DFT results

| Formula | System | Theory | Remark | Result |
|---|---|---|---|---|
| O interstitial near the amorphous Al2O3/amorphous In3GaZn2O8 interface | 2.6 Å into the amorphous In3GaZn2O8 from interface 2, bonded to 1 O + 1 Zn at charge +1, bonded to 1 Ga + 1 In + 1 Zn at charge -2 | HISS | one site in one model; its depth differs with its charge; the same calculation in HSE06 missed its lab check | 0/-2 trap level above the valence band edge of amorphous In3GaZn2O8 1.83 eV |
| Ga-on-Hf substitutional defect near the amorphous HfO2/amorphous In3GaZn2O8 heterointerface | 0.1 Å into the amorphous In3GaZn2O8 from interface 1, at a site bonded to 6 O | DFT-r2SCAN | one site in one model; a metastable level in HSE06; the glass itself may hold the carrier; involves a charge at which the stack's own anions bond to each other; the same calculation in HSE06 missed its lab check | +1/0 trap level above the valence band edge of amorphous In3GaZn2O8 0.55 eV |